crystal, system, method, remark, log10 of the equilibrium fraction of formula units that are monomers (100 °C), log10 of the equilibrium fraction of formula units that are monomers (200 °C), log10 of the equilibrium fraction of formula units that are monomers (300 °C), log10 of the equilibrium fraction of formula units that are monomers (400 °C)
gaseous AlH(CH3)2, 10 Pa in 100 Pa of N2, ωB97M-V//PBE0-D3(BJ), not checked against measurements, -3.0, -0.9, 0.0, 0.0
gaseous MoO2I2, 10 Pa in 100 Pa of N2, CCSD(T)//PBE0-D3(BJ), not checked against measurements, 0.0, 0.0, 0.0, 0.0